Calculations on the Hf vacancy in m-hafnium oxide (spin magnetic moments of 0 and 1 μB in charge states -2 and -3, respectively, metastable in charge state -3) with DD-r2SCAN + one-dimensional multiphonon theory with HSE06 coupling (remark: one charge is never the lowest (negative U); a lower electronic state was found; the carrier changes its orbital on the way; one vibration describes it poorly; the host also self-traps holes; other routes probably dominate; such values missed their lab check badly, and real capture can be far faster) yield a direct multiphonon-emission cross section for valence-band hole capture at 300 K, q = -3 of 1.5e-15 cm².